{"formula": "Al₄GaPAs₄", "sg": "Imm2", "xc": "HSEsol", "calculated lowest direct bandgap [eV]": 2.121}
{"formula": "GaRuHf", "sg": "P-62m", "xc": "AM05", "remark": "doubtful: it includes the strain energy of another functional's geometry", "ΔEf [eV/atom]": -0.63}
{"formula": "CuBaK₂N₆O₁₂", "sg": "Fmmm", "case": "v_O⁰ center (site 3 of 3), 44-atom supercell", "xc": "r²SCAN", "mean radial shift ⟨Δr⟩ of the defect's first neighbours (negative if inward) [angstrom]": -0.024, "maximum host-atom displacement Δr_max [angstrom]": 0.279}
{"formula": "Al₈Ir₂Ge", "sg": "C2/m", "case": "Sn_Al center (15-fold site), 6.25% Sn doping", "xc": "r²SCAN+SOC", "average DOS within approximately ±0.4 eV of the Fermi level [states/eV per atom]": 0.205}
{"formula": "RuThSi₃", "sg": "I4mm", "case": "(100) facet, 4.2 Å thick layer", "xc": "HSE06", "average DOS within approximately ±0.2 eV of the Fermi level [states/eV per atom]": 0.442}
{"formula": "K2TaNbO6", "sg": "Imm2", "xc": "optB88-vdW", "energy of mixing ΔE_mix (reference states: KNbO₃ and KTaO₃, both in space group Amm2) [meV atom⁻¹]": 1.988}
{"formula": "MgSbSe₂Br", "sg": "C2/m", "xc": "HSE06", "electron band mass [m_e]": 0.33}
{"formula": "Al₅CuTi₄", "sg": "P3m1", "case": "v_Ti⁰ center (site 4 of 4), 40-atom supercell", "xc": "vdW-DF2", "average DOS within approximately ±0.4 eV of the Fermi level [states/eV per atom]": 0.797}
{"formula": "TiCaN₂", "sg": "Pmmn", "case": "(100) facet, 9.0 Å thick layer", "xc": "HISS", "remark": "doubtful: it includes the strain energy of another functional's geometry", "E_surf [J/m^2]": 1.41}
{"formula": "PdY₄S₂", "sg": "Cmcm", "case": "v_Pd⁰ center, supercell size: 28 atoms, reference: pure elements", "xc": "PBEsol", "remark": "doubtful: it relaxed to a cell whose proportions differ from the given one's by over 8%", "defect formation energy [eV]": 2.54}
{"formula": "Ga₃N₂P", "sg": "Cm", "case": "As_N center (site 3 of 4), 1-in-12 replacement", "xc": "r²SCAN0", "calculated widest DOS gap near the Fermi level EF [eV]": 2.028, "calculated occupied-unoccupied gap [eV]": 2.028}
{"formula": "HfWO4", "sg": "I41md", "case": "(110) surface, 9.6 Å film", "xc": "LDA", "remark": "doubtful: it includes the strain energy of another functional's geometry", "E_surf [J/m^2]": 1.67}